First-principles data

Calculations on BaSr2AlO4F in I4/mcm (-0.8% biaxial strain in the (110) plane) with r2SCAN+D3(BJ)-ATM (remark: doubtful) yield a CBM effective mass of 1.11 m_e.

Calculations on SrFeBi2O6 in R3 with r2SCAN meta-GGA yield a largest local magnetic moment (spin contribution) of 4.038 μ_B.

Calculations on Sn2NbZrSe8 in Pm, no. 6 (keeping the ZrNbSn2S8 lattice) with r2SCAN+D3(BJ) yield an average nearest-neighbor distance of 2.609 angstrom and an average distance from the Se site to the atoms in its nearest-neighbour shell of 2.641 angstrom.

Calculations on AlIrCo in F-43m, no. 216 (spin spiral, turn angle 120°) with DFT-LDA yield a calculated band-gap energy of 0.00 eV.